Simulation summary

With HSE06 on r2SCAN geometries, we obtain for AlAs (F-43m) with Mg on 6.25% of the Al sites (1.4×10²¹ cm⁻³) (periodic array of neutral dopants, at the undoped r2SCAN lattice, no spin-orbit coupling) (remark: not checked against measurements) a band velocity at the Fermi surface normalized to the undoped band's (corrected for the dopant array's band folding) of 0.94, a fraction of spectral weight remaining in the unfolded band at the Fermi surface (FS) of 78 %, a Mg contribution to the band at the Fermi level of 1.6 % and a projected weight of the undoped band on the atom to be replaced, at the Fermi surface of 1.1 %. Calculations on thallium-doped InSb (F-43m) with a dopant concentration of 4.5×10²⁰ atoms/cm³ (3.12% of the indium replaced) (periodic array of neutral dopants, at the undoped r2SCAN+rVV10 lattice, no spin-orbit coupling) with HSE06 on r2SCAN geometries (remark: not checked against measurements) yield a conduction band velocity normalized to the undoped band's at the level one electron per dopant would reach (corrected for the dopant array's band folding) of 1, a spectral weight retained by the unfolded CB at the energy that one electron per dopant would fill it to of 98 %, a Tl character of the CB (at E<sub>F</sub> for 1 e⁻ per dopant) of 4.4 % and a conduction-band character from the original atom on the dopant site before substitution, at the one-electron-per-dopant Fermi level of 1.7 %. Calculations on 2H-MoS<sub>2</sub> (P63/mmc) doped on the S site to Se/(Se + S) = 6.25% (2.3×10²¹ cm⁻³) (bulk layered crystal, periodic array of neutral dopants, at the undoped r2SCAN+rVV10 lattice, no spin-orbit coupling) with HSE06 on r2SCAN+rVV10 geometries (remark: not checked against measurements) yield a conduction band velocity normalized to the undoped band's at the level one electron per dopant would reach (corrected for the dopant array's band folding) of 1.05, a spectral weight retained by the unfolded CB at the energy that one electron per dopant would fill it to of 98 %, a Se character of the CB (at E<sub>F</sub> for 1 e⁻ per dopant) of 2.4 % and a conduction-band character from the original atom on the dopant site before substitution, at the one-electron-per-dopant Fermi level of 1.8 %. With HSE06 on r2SCAN geometries, we obtain for Br-doped ZnSe (F-43m, 6.25% of Se sites substituted, 1.4×10²¹ cm⁻³) (periodic array of neutral dopants, at the undoped r2SCAN lattice, no spin-orbit coupling) (remark: not checked against measurements) a band velocity at the Fermi surface normalized to the undoped band's (corrected for the dopant array's band folding) of 1, a fraction of spectral weight remaining in the unfolded band at the Fermi surface (FS) of 95 %, a Br contribution to the band at the Fermi level of 3.5 % and a projected weight of the undoped band on the atom to be replaced, at the Fermi surface of 2.7 %. Calculations on chlorine-doped GeO<sub>2</sub> in the rutile (P42/mnm) structure (Cl on 3.12% of O sites, 2.2×10²¹ Cl atoms per cm³) (periodic array of neutral dopants, at the undoped r2SCAN lattice, no spin-orbit coupling) with r²SCAN (remark: not checked against measurements) yield a band velocity at the Fermi surface normalized to the undoped band's (corrected for the dopant array's band folding) of 0.92, a fraction of spectral weight remaining in the unfolded band at the Fermi surface (FS) of 93 %, a Cl contribution to the band at the Fermi level of 2.9 % and a projected weight of the undoped band on the atom to be replaced, at the Fermi surface of 1.5 %. With r²SCAN, we obtain for Zn<sub>2</sub>SnO<sub>4</sub> (P<sub>4122</sub>) with Ga/(Ga+Zn) = 3.12% (7.7×10²⁰ cm⁻³) (periodic array of neutral dopants, site beside 6 O, at the undoped r2SCAN lattice, site symmetry 2, no spin-orbit coupling) (remark: not checked against measurements; another form is close in energy, and other methods may prefer it) a band velocity at the Fermi surface normalized to the undoped band's (corrected for the dopant array's band folding) of 1, a fraction of spectral weight remaining in the unfolded band at the Fermi surface (FS) of 99 %, a Ga contribution to the band at the Fermi level of 1.1 % and a projected weight of the undoped band on the atom to be replaced, at the Fermi surface of 0.6 %. With r²SCAN, we obtain for Mg-doped GaSb (F-43m, 6.25% of Ga sites substituted, 1.1×10²¹ cm⁻³) (periodic array of neutral dopants, at the undoped r2SCAN+rVV10 lattice, no spin-orbit coupling) (remark: not checked against measurements) a band velocity at the Fermi surface normalized to the undoped band's (corrected for the dopant array's band folding) of 0.94, a fraction of spectral weight remaining in the unfolded band at the Fermi surface (FS) of 89 %, a Mg contribution to the band at the Fermi level of 0.8 % and a projected weight of the undoped band on the atom to be replaced, at the Fermi surface of 1.5 %. With TASK on r2SCAN geometries, we obtain for tellurium-doped GaSb (F-43m) with a dopant concentration of 5.5×10²⁰ atoms/cm³ (3.12% of the antimony replaced) (periodic array of neutral dopants, at the undoped r2SCAN+rVV10 lattice, no spin-orbit coupling) (remark: not checked against measurements) a band velocity at the Fermi surface normalized to the undoped band's (corrected for the dopant array's band folding) of 0.97, a fraction of spectral weight remaining in the unfolded band at the Fermi surface (FS) of 92 %, a Te contribution to the band at the Fermi level of 3.4 % and a projected weight of the undoped band on the atom to be replaced, at the Fermi surface of 1.6 %. With HSE06 on r2SCAN geometries, we obtain for selenium-doped InSb (F-43m) with a dopant concentration of 4.5×10²⁰ atoms/cm³ (3.12% of the antimony replaced) (periodic array of neutral dopants, at the undoped r2SCAN+rVV10 lattice, no spin-orbit coupling) (remark: not checked against measurements) a band velocity at the Fermi surface normalized to the undoped band's (corrected for the dopant array's band folding) of 1.03, a fraction of spectral weight remaining in the unfolded band at the Fermi surface (FS) of 93 %, a Se contribution to the band at the Fermi level of 3.6 % and a projected weight of the undoped band on the atom to be replaced, at the Fermi surface of 1.5 %. With HSE06 on r2SCAN geometries, we obtain for crystalline GaAlAs<sub>2</sub> (P-4m2) with 6.8×10²⁰ cm⁻³ of Mg impurities at 6.25% Ga-site occupancy (ordered alloy, periodic array of neutral dopants, at the undoped r2SCAN lattice, no spin-orbit coupling) (remark: not checked against measurements) a band velocity at the Fermi surface normalized to the undoped band's (corrected for the dopant array's band folding) of 0.96, a fraction of spectral weight remaining in the unfolded band at the Fermi surface (FS) of 95 %, a Mg contribution to the band at the Fermi level of 0.6 % and a projected weight of the undoped band on the atom to be replaced, at the Fermi surface of 0.9 %. With LAK on r2SCAN geometries, we obtain for GaSb (F-43m) with Al on 3.12% of the Ga sites (5.5×10²⁰ cm⁻³) (periodic array of neutral dopants, at the undoped r2SCAN+rVV10 lattice, no spin-orbit coupling) (remark: not checked against measurements) a conduction band velocity normalized to the undoped band's at the level one electron per dopant would reach (corrected for the dopant array's band folding) of 0.99, a spectral weight retained by the unfolded CB at the energy that one electron per dopant would fill it to of 99 %, an Al character of the CB (at E<sub>F</sub> for 1 e⁻ per dopant) of 0.6 % and a conduction-band character from the original atom on the dopant site before substitution, at the one-electron-per-dopant Fermi level of 1.5 %. With TASK on r2SCAN geometries, we obtain for In<sub>2</sub>O<sub>3</sub> (space group Ia-3) with 6.25% of the In atoms replaced by Se (1.9×10²¹ cm⁻³) (periodic array of neutral dopants, site beside 6 O, at the undoped r2SCAN lattice, site symmetry 1, no spin-orbit coupling) (remark: not checked against measurements; another form is close in energy, and other methods may prefer it) a band velocity at the Fermi surface normalized to the undoped band's (corrected for the dopant array's band folding) of 0.87, a fraction of spectral weight remaining in the unfolded band at the Fermi surface (FS) of 83 %, a Se contribution to the band at the Fermi level of 4.2 % and a projected weight of the undoped band on the atom to be replaced, at the Fermi surface of 3.3 %. With r²SCAN, we obtain for Te-doped BAs (F-43m, 6.25% of As sites substituted, 2.3×10²¹ cm⁻³) (periodic array of neutral dopants, at the undoped r2SCAN lattice, no spin-orbit coupling) (remark: not checked against measurements) a band velocity at the Fermi surface normalized to the undoped band's (corrected for the dopant array's band folding) of 0.99, a fraction of spectral weight remaining in the unfolded band at the Fermi surface (FS) of 98 %, a Te contribution to the band at the Fermi level of 9.7 % and a projected weight of the undoped band on the atom to be replaced, at the Fermi surface of 3.4 %. Calculations on GaN (P63mc) with Sn on 2.78% of the N sites (1.2×10²¹ cm⁻³) (periodic array of neutral dopants, at the undoped r2SCAN lattice, no spin-orbit coupling) with TASK on r2SCAN geometries (remark: not checked against measurements) yield an unfolded valence-band group velocity relative to the undoped host at the one-hole-per-dopant Fermi level of 0.95, an unfolded valence-band spectral weight retained at the filling level for one hole per dopant atom of 71 %, a share of the band on Sn in the valence band at the level that one hole per dopant would reach of 0.3 % and a share of the band on the replaced atom before doping, valence band, at the level that one hole per dopant would reach of 2.1 %. Calculations on anatase TiO2 (I41/amd) with Ge on 6.25% of the Ti sites (1.8×10²¹ cm⁻³) (periodic array of neutral dopants, at the undoped r2SCAN lattice, no spin-orbit coupling) with HSE06 on r2SCAN geometries (remark: not checked against measurements) yield a conduction band velocity normalized to the undoped band's at the level one electron per dopant would reach (corrected for the dopant array's band folding) of 0.98, a spectral weight retained by the unfolded CB at the energy that one electron per dopant would fill it to of 90 %, a Ge character of the CB (at E<sub>F</sub> for 1 e⁻ per dopant) of 0.0 % and a conduction-band character from the original atom on the dopant site before substitution, at the one-electron-per-dopant Fermi level of 6.0 %. Calculations on anatase TiO2 (I41/amd) with Cl on 3.12% of the O sites (1.8×10²¹ cm⁻³) (periodic array of neutral dopants, at the undoped r2SCAN lattice, site symmetry m, no spin-orbit coupling) with TASK on r2SCAN geometries (remark: not checked against measurements) yield a band velocity at the Fermi surface normalized to the undoped band's (corrected for the dopant array's band folding) of 0.84, a fraction of spectral weight remaining in the unfolded band at the Fermi surface (FS) of 86 %, a Cl contribution to the band at the Fermi level of 0.2 % and a projected weight of the undoped band on the atom to be replaced, at the Fermi surface of 0.1 %. Calculations on Cl-doped ZnSe (F-43m, 6.25% of Se sites substituted, 1.4×10²¹ cm⁻³) (periodic array of neutral dopants, at the undoped r2SCAN lattice, no spin-orbit coupling) with HSE06 on r2SCAN geometries (remark: not checked against measurements) yield a band velocity at the Fermi surface normalized to the undoped band's (corrected for the dopant array's band folding) of 0.98, a fraction of spectral weight remaining in the unfolded band at the Fermi surface (FS) of 85 %, a Cl contribution to the band at the Fermi level of 4.8 % and a projected weight of the undoped band on the atom to be replaced, at the Fermi surface of 2.7 %. Calculations on carbon-doped InSb (F-43m) with a dopant concentration of 2.3×10²⁰ atoms/cm³ (1.56% of the antimony replaced) (periodic array of neutral dopants, at the undoped r2SCAN+rVV10 lattice, no spin-orbit coupling) with TASK on r2SCAN geometries (remark: not checked against measurements) yield a band velocity at the Fermi surface normalized to the undoped band's (corrected for the dopant array's band folding) of 0.98, a fraction of spectral weight remaining in the unfolded band at the Fermi surface (FS) of 98 %, a C contribution to the band at the Fermi level of 0.5 % and a projected weight of the undoped band on the atom to be replaced, at the Fermi surface of 1.3 %. Calculations on tellurium-doped BP (F-43m) with a dopant concentration of 6.7×10²⁰ atoms/cm³ (1.56% of the phosphorus replaced) (periodic array of neutral dopants, at the undoped r2SCAN lattice, no spin-orbit coupling) with r²SCAN (remark: not checked against measurements) yield a band velocity at the Fermi surface normalized to the undoped band's (corrected for the dopant array's band folding) of 1, a fraction of spectral weight remaining in the unfolded band at the Fermi surface (FS) of 98 %, a Te contribution to the band at the Fermi level of 3.3 % and a projected weight of the undoped band on the atom to be replaced, at the Fermi surface of 1.0 %. With r²SCAN, we obtain for carbon-doped BAs (F-43m) with a dopant concentration of 5.7×10²⁰ atoms/cm³ (1.56% of the arsenic replaced) (periodic array of neutral dopants, at the undoped r2SCAN lattice, no spin-orbit coupling) (remark: not checked against measurements) a band velocity at the Fermi surface normalized to the undoped band's (corrected for the dopant array's band folding) of 0.99, a fraction of spectral weight remaining in the unfolded band at the Fermi surface (FS) of 98 %, a C contribution to the band at the Fermi level of 1.1 % and a projected weight of the undoped band on the atom to be replaced, at the Fermi surface of 0.9 %. Calculations on Sb_Ga-substituted α-Ga<sub>2</sub>O<sub>3</sub> (R-3c) at an Sb fraction of 1.56% on the Ga site, 6.5×10²⁰ cm⁻³ (periodic array of neutral dopants, at the undoped r2SCAN lattice, no spin-orbit coupling) with r²SCAN (remark: not checked against measurements) yield a conduction band velocity normalized to the undoped band's at the level one electron per dopant would reach (corrected for the dopant array's band folding) of 0.94, a spectral weight retained by the unfolded CB at the energy that one electron per dopant would fill it to of 90 %, a Sb character of the CB (at E<sub>F</sub> for 1 e⁻ per dopant) of 1.5 % and a conduction-band character from the original atom on the dopant site before substitution, at the one-electron-per-dopant Fermi level of 0.8 %. With LAK on r2SCAN geometries, we obtain for Zn2SnO4 (P4122) with Zr on 3.12% of the Zn sites (7.7×10²⁰ cm⁻³) (periodic array of neutral dopants, site beside 6 O, at the undoped r2SCAN lattice, site symmetry 2, no spin-orbit coupling) (remark: not checked against measurements; another form is close in energy, and other methods may prefer it) a band velocity at the Fermi surface normalized to the undoped band's (corrected for the dopant array's band folding) of 0.98, a fraction of spectral weight remaining in the unfolded band at the Fermi surface (FS) of 98 %, a Zr contribution to the band at the Fermi level of 0.7 % and a projected weight of the undoped band on the atom to be replaced, at the Fermi surface of 0.6 %. With r²SCAN, we obtain for nitrogen-doped InSb (F-43m) with a dopant concentration of 2.3×10²⁰ atoms/cm³ (1.56% of the antimony replaced) (periodic array of neutral dopants, at the undoped r2SCAN+rVV10 lattice, no spin-orbit coupling) (remark: not checked against measurements; the doped cell is a semimetal) a conduction band velocity normalized to the undoped band's at the level one electron per dopant would reach (corrected for the dopant array's band folding) of 0.95, a spectral weight retained by the unfolded CB at the energy that one electron per dopant would fill it to of 87 %, a N character of the CB (at E<sub>F</sub> for 1 e⁻ per dopant) of 0.6 % and a conduction-band character from the original atom on the dopant site before substitution, at the one-electron-per-dopant Fermi level of 0.7 %. With HSE06 on r2SCAN geometries, we obtain for V-doped SiGe (F-43m, 6.25% of Ge sites substituted, 1.5×10²¹ cm⁻³) (ordered alloy, periodic array of neutral dopants, at the undoped r2SCAN lattice, no spin-orbit coupling) (remark: not checked against measurements; its carriers are neither clearly free nor bound) an unfolded valence-band group velocity relative to the undoped host at the one-hole-per-dopant Fermi level of 0.76, an unfolded valence-band spectral weight retained at the filling level for one hole per dopant atom of 64 %, a share of the band on V in the valence band at the level that one hole per dopant would reach of 15 % and a share of the band on the replaced atom before doping, valence band, at the level that one hole per dopant would reach of 3.7 %.